| Compound | System | Method | Remark | Al 2p3/2 relative binding energy (substrate line set to zero) [eV] |
|---|---|---|---|---|
| bare (10-10) face of AlN | surface Al atom (bonded to 3 N, and to Cl of the adsorbate; level with the adsorbate-free surface's top heavy atom; one of 2 alike) beside the adsorbed product of the step Si2Cl6 → SiCl3* + SiCl3* (SiCl3 = trichlorosilyl), coverage 1.08 per nm² | HSE06 ΔSCF on r2SCAN+rVV10 geometries | its lab check passed, but had no case like this; the product may have lower forms | 0.50 |